Computed values

bare cubic TaN(100), distorted, surface Ta atom (bonded to H and 5 N; 0.6 Å below the adsorbate-free surface's top heavy atom) beside intact adsorbed SiH(NMe2)3, coverage 0.65 per nm² / r2SCAN on r2SCAN+rVV10 geometries (remark: the thin slab distorts; the surface is metastable, as it has a lower form) / Bader charge of Ta (ground state) 1.67 e / Bader charge of Ta (with the core hole, counting its charge) 1.18 e
bare Ta(110), surface Ta atom (bonded to 10 Ta, and to 2 Cl of the adsorbate; 0.1 Å above the adsorbate-free surface's top heavy atom) beside reacted Si2Cl6 (split into ClSi (on Ta), 5 × Cl (on Ta) and Si (on Ta)), coverage 0.81 per nm² / r2SCAN on r2SCAN+rVV10 geometries (remark: other products may be lower) / Bader charge of Ta (ground state) 0.38 e / Bader charge of Ta (with the core hole, counting its charge) -0.31 e
CHf (Fm-3m, #225), tantalum dopant on a hafnium site (TaHf) / DFT (r2SCAN) / Bader charge of Ta 2.08 e / magnetic moment of Ta 0 μB / relaxation volume -3.4 Å³ / shortest Ta-C distance 2.27 Å